Simulation summary

the gas-phase dissociative ionization e⁻ + RhH(PF3)2 → Rh(PF3)2⁺ + H + 2 e⁻; r²SCAN-D4//ωB97X-D3(BJ) (remark: not checked against measurements); thermodynamic energy threshold E_thr at 0 K 10.25 eV
two-atom system of uncharged Ni and Ta in free space, lowest electronic state found, head-on collision, by centre-of-mass energy; scalar-relativistic r²SCAN (remark: not checked against measurements); distance of closest approach at 300 eV 0.847 Å; distance of closest approach at 1000 eV 0.643 Å; distance of closest approach at 3000 eV 0.4691 Å
perovskite GdAlO3, stress-free, space group Pnma, pseudocubic axes a ≤ b ≤ c; PBEsol on r²SCAN+rVV10 geometries (remark: this method missed its lab check); a-axis high-frequency permittivity ε_∞ 4.23; high-frequency dielectric constant along b 4.36; cc component of the high-frequency dielectric tensor ε_∞ 4.36
free-standing single layer of GaS with one Ga atom missing; hybrid DFT (HSE06) (remark: such sites, shapes and spins missed their lab check); total magnetic moment (spin only) in charge state +2 1 μB; total magnetic moment (spin only) in charge state +1 0.0 μB; total magnetic moment (spin only) in charge state 0 1 μB; total magnetic moment (spin only) in charge state -1 0.0 μB; total magnetic moment (spin only) in charge state -2 1 μB
α-Al2O3 [R-3c], Co on Al's site, in its lowest form at each charge; DFT (r2SCAN) (remark: not checked against measurements); algebraically smallest eigenvalue of P_ij, the elastic dipole tensor, in the 0 charge state (positive if the crystal expands) 0.0 eV; middle principal value of the elastic dipole tensor P_ij at q = 0 (positive = expands the crystal) 0.2 eV; largest eigenvalue of the defect force-dipole tensor at charge 0 (positive when the defect expands the lattice) 0.2 eV
the (31-42) twin boundary in WC-type MoP; DFT (r2SCAN) (remark: not checked against measurements); W_sep (work of separation) 2.82 J m⁻²
ZnCl2(AsH3) → ZnCl2 + AsH3 (gas phase); r²SCAN-D4//ωB97X-D3(BJ) (remark: not checked against measurements); energy required to break the bond at T = 0 K 0.33 eV
low quartz (silicon(IV) oxide), substitutional C on the O site (CO), net spin 1 μB at charge +1 and 2 μB at charge 0, in a metastable form at charge +1; DD-r²SCAN (remark: one charge is never the lowest (negative U)); trap level E_t − E_v (+/0) 2.88 eV; trap depth E_c − E_t (+/0) 7.70 eV
Ta(CH3O)2(a) + H(a) → Ta(CH3O)(a) + CH3OH(a) on TaSi2(10-12) (Si-terminated); r²SCAN+rVV10//rev-vdW-DF2 (remark: this method puts whole depositions too far uphill); reaction energy at infinite separation of the adsorbed species 1.07 eV
Mo(NH)F5* dissociation to Mo(NH)F4* and F* on the Mo/N termination of β-Mo2N(001); RPBE//rev-vdW-DF2 (remark: this method puts whole depositions too far uphill); reaction energy at infinite separation of the adsorbed species -2.09 eV
gas-phase dissociative electron attachment e⁻ + Al(tBu)3 → Al(tBu)2 + tBu⁻; ωB97M-V//ωB97X-D3(BJ) (remark: not checked against measurements); thermodynamic energy threshold E_thr at 0 K 3.05 eV
tetragonal PbTiO3(001) film (space group P4mm) between two short-circuited RuO2-terminated SrRuO3(001) electrodes, 17 cation planes thick, ending in PbO, cubic perovskite SrRuO3 strained to fit the film, abrupt single-domain model, with Sr in place of all the outermost cations at its top interface, polarized away from the top interface; LDA on r²SCAN+rVV10 geometries (remark: not checked against measurements; sensitive to spin; a band edge is near the Fermi level in r2SCAN+rVV10, so carriers may spill into the film; a band edge is near the Fermi level in r2SCAN+rVV10, so carriers may spill into the film in the reference capacitor); change in the top electron barrier on going from the stoichiometric to the off-stoichiometric interface 0.27 eV
gas-phase reaction Zr(iBu)(NMe2)3 → ZrH(NMe2)3 + Me2C=CH2; PBE0-D3(BJ); size of the imaginary frequency along the reaction coordinate at the transition state 331 cm-1; interatomic distance between carbon and hydrogen in the transition state, for the bond that breaks 1.809 Å; interatomic distance between zirconium and carbon in the transition state, for the bond that breaks 2.548 Å; forming Zr-H bond length in the transition state 1.909 Å
m-hafnium(IV) oxide, defect pair of an O monovacancy and substitutional Sn on the Hf site (VO–SnHf), on the O site with 3 Hf neighbours at a mean 2.08 Å, net spin 0 μB at charge +2 and 1 μB at charge +1, in a metastable form at charge +2; DD-r²SCAN (remark: one charge is never the lowest (negative U); the host also self-traps holes; such values missed their lab check); E_em for hole capture at q = +1 (vertical, if radiative) 2.08 eV; E_opt (vertical), hole photoionization to the valence band from charge +2 5.14 eV
In-Ga-Zn oxide (amorphous, 10:1:1 metal atomic ratio), O atom (bonded to 4 In; 3.00 Å from the defect) at an O vacancy holding one H (charge +1; as H on metal; the missing O was bonded to 4 In; nearest metals In at 2.1 Å, In at 2.2 Å, In at 2.3 Å, In at 2.6 Å and In at 3.5 Å); HSE06 on r²SCAN geometries (remark: such values missed their lab check; a learned potential made the glass); C_Q(¹⁷O) 1.60 MHz
a bilayer of WSSe (S-W-Se from the bottom) midway between AbA BcB and AbA CaC stacking, sites lettered from the bottom, anions in capitals; rev-vdW-DF2 (remark: not checked against measurements); potential step (top vacuum minus bottom vacuum) 1369.0 mV
SiO2 film on a relaxed Si0.5Ge0.5(001) substrate, Si atom (bonded to 3 O at 1.62 to 1.65 Å and 1 Ge at 2.42 Å; 0.2 Å into the amorphous SiO2 from the interface) in a stack; r²SCAN ΔSCF on HSE06 geometries (remark: atoms' shifts narrowly missed their lab check; one small model of the interface; the alloy is an ordered stand-in; the frozen core made Si's shifts 12% too large in test molecules; includes this model's interface dipole); Si 2p binding energy shift relative to the average inside the Si0.5Ge0.5 layer 2.75 eV
β-RhBi2, r2SCAN structure, axes a < b < c; LAK + Boltzmann transport with a constant relaxation time (remark: the same calculation in r2SCAN missed its lab check on Hall coefficients for a constant mean free path; without dispersion, so weakly bound layers or chains may lie too far apart; a component's sign depends on the scattering that is assumed); low-field ordinary Hall constant at 295 K, averaged over field directions (positive if hole-like) 11.6 ×10⁻¹⁰ m³/C
P42/nmc tetragonal ZrO2, Bi on 18.8% of cation sites, compensating O vacancies on 4.69% of O sites, stress-free, one quasi-random Zr26Bi6O61 cell; DFT (r2SCAN) (remark: not checked against measurements; the tetragonal cell has distorted in this method); shortest edge length of the pseudo-cubic unit cell 5.178 Å; second-longest pseudocubic lattice parameter 5.185 Å; longest pseudocubic lattice parameter 5.264 Å
nickel monoaluminide (NiAl) [Pm-3m], Fe diffusion by exchange with a vacancy, on Ni's site, paired with a vacancy of Ni; RPBE on r²SCAN geometries; μ(Fe) in the lowest-energy state 1.05 μB
wz-AlN with Hf and compensating vacancies on 6.25% and 2.08% of the cation lattice sites, respectively, stress-free, one quasi-random Al44Hf3N48 cell; DFT (r2SCAN); piezoelectrically stiffened longitudinal sound velocity along the c axis 9.62 km/s
W(CH3)6_ads on tungsten (110); rev-vdW-DF2 (remark: this method missed its lab check on binding energies); adsorption free energy in the harmonic approximation at 200 °C and 10 Pa 0.36 eV; adsorption free energy in the harmonic approximation at 300 °C and 10 Pa 0.61 eV; adsorption free energy in the harmonic approximation at 400 °C and 10 Pa 0.86 eV
IGZO (ZnInGaO4) [R3m], substitutional Er on the Zn site (ErZn), ordered model, charge +1, no free-carrier scattering, 1e20 defects/cm³; HSE06 (partly with r²SCAN force constants) + T-matrix and Boltzmann transport (remark: the same calculation in r2SCAN missed its lab check on dopants that give free carriers; the defect's scattering is probably a little low; the real, disordered material conducts heat much less well); mean phonon-defect scattering rate τ⁻¹ at a frequency of 0.5 THz 0.036 ns⁻¹; mean phonon-defect scattering rate τ⁻¹ at a frequency of 1 THz 0.69 ns⁻¹; mean phonon-defect scattering rate τ⁻¹ at a frequency of 1.5 THz 7.2 ns⁻¹; mean phonon-defect scattering rate τ⁻¹ at a frequency of 2 THz 55 ns⁻¹; mean phonon-defect scattering rate τ⁻¹ at a frequency of 3 THz 63 ns⁻¹; mean phonon-defect scattering rate τ⁻¹ at a frequency of 4 THz 50 ns⁻¹
amorphous In-Ga oxide (In:Ga = 3:1), In atom (neighbours O at 2.10, 2.13, 2.14, 2.27, 2.28 and 2.29 Å; nearest metal In at 3.12 Å; 4.3 Å from the defect) at an O vacancy (charge +1; the missing O was bonded to 1 In and 2 Ga; nearest metals Ga at 1.7 Å, Ga at 2.2 Å, In at 2.2 Å, In at 3.2 Å and Ga at 3.2 Å); HSE06 on r²SCAN geometries (remark: not checked against measurements; a learned potential made the glass; this method's Ga and In couplings were 30 to 70% too small in two measured radicals; the isotropic part lacks core polarization; this form is never the stable one in HSE06); ¹¹⁵In hyperfine tensor average (A_xx + A_yy + A_zz)/3 99.0 MHz; smallest-magnitude principal value of the ¹¹⁵In hyperfine tensor 95.0 MHz; A_mid(¹¹⁵In) (hyperfine principal value of intermediate magnitude) 96.0 MHz; A_max(¹¹⁵In) (hyperfine principal value of largest magnitude) 108 MHz
amorphous oxide of Ga and Zn in the atomic ratio 1:5, O atom (bonded to 3 Zn at 1.86 to 1.90 Å), defect-free, quenched sample 2; LAK on r²SCAN geometries (remark: such values missed their lab check; a learned potential made the glass); C_Q(¹⁷O) 3.79 MHz
BHCl adsorbed on Cu(111); rev-vdW-DF2 (remark: this method missed its lab check); formation energy taking BH3(g), HCl(g) and H2(g) as reference states -1.45 eV
MoOCl2_ads on molybdenum (110); detailed balance with unit sticking on rev-vdW-DF2 (remark: this method missed its lab check on binding energies; some starts fell apart, so it may be short-lived); log₁₀ of the desorption rate coefficient in s⁻¹ at 200 °C -34.7; log₁₀ of the desorption rate coefficient in s⁻¹ at 300 °C -25.4; log₁₀ of the desorption rate coefficient in s⁻¹ at 400 °C -18.9
electron-impact ion-pair formation from gas-phase Bi(OH)2 yielding Bi(OH)⁺ and OH⁻; r²SCAN-D4//ωB97X-D3(BJ) (remark: not checked against measurements); thermodynamic energy threshold E_thr at 0 K 8.96 eV
bare (0001) face of ruthenium, bis(ethylcyclopentadienyl)ruthenium adsorbed on a full inhibitor layer of trimethoxy(propyl)silane (bound by Si(nPr)(OMe)3 → SiC6H15O3* + ½ H2; 1.9 per nm²), 1.57 nm² cell, gas at 10 Pa; transition-state theory on optB88-vdW//r²SCAN+rVV10 (remark: not checked against measurements; with estimated vibrations); log10 of the equilibrium fractional coverage by the intact molecule at 250 °C, ignoring reactions -4.8
c-diindium trioxide, substitutional P on the O site (PO), charge +1, C1 symmetry, atom: the defect's P, with 1 O and 3 In as neighbours; DFT (r2SCAN); highest single-atom vibrational wavenumber with all other atoms frozen 470 cm-1; second-highest vibrational wavenumber from the single-atom partial Hessian (all other atoms frozen) 422 cm-1; lowest principal Einstein frequency of the atom with the rest of the lattice held fixed 298 cm-1
SrAuIn [Pnma], r2SCAN structure, axes b < a < c; DFT-PBEsol; resistivity–mean free path product for transport along a, constant-λ approximation 32.2 ×10⁻¹⁶ Ω m²; b-axis ρ₀λ figure of merit in the constant-mean-free-path approximation 21.6 ×10⁻¹⁶ Ω m²; ρ₀λ product along c (constant mean free path approximation) 22.7 ×10⁻¹⁶ Ω m²; ρλ (constant λ, from direction-averaged σ) 24.7 ×10⁻¹⁶ Ω m²
the gas-phase reaction MoCl(OH)4 → Mo(OH)4 + Cl; a collision-limit estimate on ωB97M-V//PBE0-D3(BJ) (remark: not checked against measurements); upper bound on log10(k∞/s⁻¹) at 200 °C -16.6; upper bound on log10(k∞/s⁻¹) at 300 °C -10.6; upper bound on log10(k∞/s⁻¹) at 400 °C -6.5